Computed values

When TiSi2 (Strukturbericht C54), (113) twin boundary, W on Si site (1 solute atom per 0.72 nm², axes chosen with a < b < c) is calculated with PBEsol (remark: not checked against measurements), the solute segregation energy to the energetically preferred site from a substitutional site in bulk TiSi2 (negative if bound) is -1.77 eV.
We ran r2SCAN on S on an interfacial Si site (coherent interface, C54 TiSi2(001) / O-terminated α-quartz SiO2(0001)) (1 solute atom/0.59 nm², supercell matching 1:1 surface cells, rotation θ = 0.1°, ε(SiO2) = -2.9%, -3.4%, with a < b < c) (remark: not checked against measurements; an idealized interface, with no sites tried inside the SiO2) and found that its solute segregation energy to the energetically preferred site from a substitutional site in bulk TiSi2 (negative if bound) is -0.85 eV.
When Cl substituting for Ti at the coincidence interface of C54 TiSi2(001) with Ru(0001) (substituting on the most compressed Ti site, one solute atom per 0.79 nm², matched at 1:3 surface cells, rotated by 29.9°, Ru strained by 2% and 1.4%, with a the shortest axis and c the longest) is calculated with r2SCAN (remark: not checked against measurements; an idealized interface, with no sites tried inside the Ru), the energy change on moving the solute from a substitutional site in bulk TiSi2 to the segregation site is -1.05 eV.
When Ti substituting for Si at the metastable form of the coincidence interface of C54 TiSi2(001) with N-terminated wurtzite AlN(000-1) (a single antisite atom per 0.79 nm², 4:9 in-plane cell ratio, misoriented by 0.1°, AlN strained 2.5%/1.9%, shortest axis taken as a and longest as c) is calculated with r2SCAN (remark: not checked against measurements; an idealized interface, with no sites tried inside the AlN; the clean interface may be only metastable), the solute segregation energy to the energetically preferred site from a substitutional site in bulk TiSi2 (negative if bound) is -1.87 eV.
When Ti substituting for Si at the coincidence interface of C54 TiSi2(001) with two sheets of graphene (one antisite atom per 0.59 nm², matched at 1:4 surface cells, rotated by 0.1°, graphene strained by -2.8% and -3.4%, with a the shortest axis and c the longest) is calculated with rev-vdW-DF2 (remark: not checked against measurements; an idealized interface, with no sites tried inside the graphene), the solute segregation energy to the energetically preferred site from a substitutional site in bulk TiSi2 (negative if bound) is -1.64 eV.
When Si substituting for Ti at the coincidence interface of C54 TiSi2(001) with bcc Ta(110) (one antisite atom per 1.18 nm², matched at 6:15 surface cells, rotated by 10.7°, Ta strained by 1.6% and 0.2%, with a the shortest axis and c the longest) is calculated with PBEsol (remark: not checked against measurements; an idealized interface, with no sites tried inside the Ta), the solute segregation energy to the energetically preferred site from a substitutional site in bulk TiSi2 (negative if bound) is -3.10 eV.
When Cl substituting for Si at the coincidence interface of C54 TiSi2(001) with Si-terminated 3C-SiC(111) (1 solute atom/0.59 nm², supercell matching 3:7 surface cells, rotation θ = 10.7°, ε(SiC) = 1.6%, 1%, with a < b < c) is calculated with RPBE (remark: not checked against measurements; an idealized interface, with no sites tried inside the SiC), the solute segregation energy to the energetically preferred site from a substitutional site in bulk TiSi2 (negative if bound) is -1.21 eV.
When S substituting for Ti at the coincidence interface of C54 TiSi2(001) with Ti-terminated TiN(111) (one solute atom per 1.38 nm², matched at 7:19 surface cells, rotated by 4.2°, TiN strained by -3.1% and -3.6%, with a the shortest axis and c the longest) is calculated with PBEsol (remark: not checked against measurements; an idealized interface, with no sites tried inside the TiN; the host has moments that may be an artifact; the interface was relaxed in a higher electronic state), the solute segregation energy to the energetically preferred site from a substitutional site in bulk TiSi2 (negative if bound) is -3.21 eV.
When Si substituting for Ti at the coincidence interface of C54 TiSi2(001) with Ta-terminated WC-type TaN(0001) (one antisite atom per 1.38 nm², matched at 7:19 surface cells, rotated by 4.2°, TaN strained by -1.2% and -1.8%, with a the shortest axis and c the longest) is calculated with PBEsol (remark: not checked against measurements; an idealized interface, with no sites tried inside the TaN), the solute segregation energy to the energetically preferred site from a substitutional site in bulk TiSi2 (negative if bound) is -3.11 eV.